Q: What does r2SCAN+rVV10 give for Bi2Sn3Se6 (C2/m)?
A: The volume per atom is 28.9 Å³/atom.

Task: estimate the r²SCAN result for ScTc (Pmma).
Answer: volume per atom 17.1 Å³/atom

Task: estimate the r2SCAN+rVV10 result for KVO2F2 (P21) (nonmagnetic calculation).
Answer: volume per atom 14.7 Å³/atom

Task: estimate the r²SCAN result for KVBr6 (C2/c).
Answer: volume per atom 29.9 Å³/atom

Task: estimate the r²SCAN result for Li2Ti4N5 (P-3m1).
Answer: volume per atom 9.1 Å³/atom

Task: estimate the r²SCAN result for CuBeScS3 (R3m).
Answer: volume per atom 16.9 Å³/atom

Task: estimate the GGA-PBEsol result for MgNb2Si2 (P4/mbm).
Answer: volume per atom 15.8 Å³/atom

Q: What does r²SCAN give for LuAlSnO5 (Pbam)?
A: The volume per atom is 11.4 Å³/atom.